Si₂CN₄ (#41), Er dopant on a Si site (ErSi) by r²SCAN → Bader charge of the Er atom (defect charge +3) 2.13 e, Bader charge of the Er atom (defect charge -1) 2.06 e
Zn₇MgSe₈ (#216), Er dopant on a Mg site (ErMg), alloy with an ordered atomic arrangement by r²SCAN → Bader charge of the Er atom (defect charge +1) 1.86 e